Computed values

| Compound | Symmetry | Theory | Bulk modulus [GPa] |
|---|---|---|---|
| Hf2N2Te | Immm | PET-MAD-S 1.6 (machine-learned potential) | 114 |
| MnCo3Ga4 | P4/mmm, no. 123 | PET-OMat-S (machine-learned potential) | 148 |
| Pt3Zn2Sb | P-3m1, no. 164 | DFT (PBEsol) | 145 |
| GeSi4C | Cm, no. 8 | PET-OMAD-S (machine-learned potential) | 110 |
| Y6NiPdAg4 | C2/m, no. 12 | DFT (PBEsol) | 82 |
| ordered AlP0.8As0.2 | I-4, no. 82 | GFN1-xTB (tight binding) | 70 |
| Ti4CN3 | P2/m | DFT (PBEsol) | 284 |
| Ba3Sr3S2Se4 | C2, no. 5 | PET-OMAD-S (machine-learned potential) | 43 |